First-principles data

With r²SCAN+rVV10, we obtain for the reaction Hf(OtBu)4 → Hf(OtBu)3* + OtBu* (Hf(OtBu)4 = tetrakis(tert-butoxo)hafnium) at a full inhibitor layer of butanal (bound by butanal → C4H7O* + ½ H2; 3.8 per nm²) on bare Ru(0001) (1.57 nm² cell) (remark: the inhibitors move aside, over an unknown barrier) a Bader charge of the reacting Ru atom at the transition state of 0.19 e, a Bader charge of the reacting Hf atom at the transition state of 2.64 e and a Bader charge of the reacting O atom at the transition state of -1.13 e.